Simulation summary

Crystal	Space group	Theory	Remark	Energy of mixing from ZrTi2VSi4 and HfTi2VSi4 in the Pmmm structure [meV/atom]
ordered Hf0.5Zr0.5Ti2VSi4	Cmmm, orthorhombic	PET-OMat-S (machine-learned potential)	doubtful: the cell and its end members may not have kept one structure	0.409